Simulation summary

Experiment gives GeO2 (phase not stated) a cohesive energy of 5.01 eV per atom (heats of formation). Experiment gives GeO2 (tetragonal, P42/mnm) a density of 6.24 g/cm³. According to r²SCAN, alpha-PbO2-type GeO₂ [Pbcn, orthorhombic] has a mass density of 6.35 g/cm3, a ΔE vs. competing phases of 36 meV atom⁻¹ and an atomization energy per atom of 4.97 eV atom⁻¹.